Computed values

We ran r²SCAN on monoclinic Hf2V2C3 (hafnium vanadium carbide) in C2/m and found that its Im ε_inter at ħω = 3 eV is 12 and its Im ε_inter at ħω = 5 eV is 11.

We ran r²SCAN on cubic Ti-Tc-Rh-Sn compound TiTcRhSn in F-43m and found that its Im ε_inter at ħω = 0.5 eV is 9.4, its Im ε_inter at ħω = 0.75 eV is 8.5, its Im ε_inter at ħω = 1 eV is 8.8, its Im ε_inter at ħω = 1.25 eV is 13, its Im ε_inter at ħω = 1.5 eV is 18 and its Im ε_inter at ħω = 2 eV is 30.

We ran r²SCAN on hexagonal Sc-Ru-Ga compound ScRuGa in P-62m and found that its Im ε_inter at ħω = 3 eV is 17 and its Im ε_inter at ħω = 5 eV is 11.

When YCo2GeP in I4mm is calculated with r²SCAN, the Im ε_inter at ħω = 3 eV is 10 and the Im ε_inter at ħω = 5 eV is 8.3.

When orthorhombic CrNi2B4 (chromium nickel boride) in Immm is calculated with r²SCAN, the Im ε_inter at ħω = 0.5 eV is 57, the Im ε_inter at ħω = 0.75 eV is 44, the Im ε_inter at ħω = 1 eV is 33, the Im ε_inter at ħω = 1.25 eV is 24, the Im ε_inter at ħω = 1.5 eV is 22 and the Im ε_inter at ħω = 2 eV is 21.

We ran r²SCAN on tetragonal La-Ga-Al compound La2Ga2Al5 in P4/mmm and found that its Im ε_inter at ħω = 0.5 eV is 56, its Im ε_inter at ħω = 0.75 eV is 40, its Im ε_inter at ħω = 1 eV is 36, its Im ε_inter at ħω = 1.25 eV is 33, its Im ε_inter at ħω = 1.5 eV is 33 and its Im ε_inter at ħω = 2 eV is 42.

When orthorhombic Ru-Au-Al compound Ru2AuAl3 in Cmmm is calculated with r²SCAN, the Im ε_inter at ħω = 0.5 eV is 14, the Im ε_inter at ħω = 0.75 eV is 19, the Im ε_inter at ħω = 1 eV is 23, the Im ε_inter at ħω = 1.25 eV is 20, the Im ε_inter at ħω = 1.5 eV is 18 and the Im ε_inter at ħω = 2 eV is 20.

We ran r²SCAN on orthorhombic La-Ni-Al compound LaNiAl in Pnma and found that its Im ε_inter at ħω = 0.5 eV is 52, its Im ε_inter at ħω = 0.75 eV is 51, its Im ε_inter at ħω = 1 eV is 38, its Im ε_inter at ħω = 1.25 eV is 40, its Im ε_inter at ħω = 1.5 eV is 35 and its Im ε_inter at ħω = 2 eV is 21.

When orthorhombic NiPdB (nickel palladium boride) in Fdd2 is calculated with r²SCAN, the Im ε_inter at ħω = 3 eV is 13 and the Im ε_inter at ħω = 5 eV is 8.4.

When rhombohedral Pd3AuAs8 (palladium gold arsenide) in R-3 is calculated with r²SCAN, the Im ε_inter at ħω = 3 eV is 24 and the Im ε_inter at ħω = 5 eV is 8.1.

When tetragonal YIrPtGe2 (yttrium iridium platinum germanide) in P4/nmm is calculated with r²SCAN, the Im ε_inter at ħω = 0.5 eV is 33, the Im ε_inter at ħω = 0.75 eV is 34, the Im ε_inter at ħω = 1 eV is 29, the Im ε_inter at ħω = 1.25 eV is 23, the Im ε_inter at ħω = 1.5 eV is 20 and the Im ε_inter at ħω = 2 eV is 16.

When tetragonal FeCo2SnN (iron cobalt tin nitride) in P4/mmm is calculated with r²SCAN, the Im ε_inter at ħω = 0.5 eV is 15, the Im ε_inter at ħω = 0.75 eV is 29, the Im ε_inter at ħω = 1 eV is 26, the Im ε_inter at ħω = 1.25 eV is 20, the Im ε_inter at ħω = 1.5 eV is 19 and the Im ε_inter at ħω = 2 eV is 24.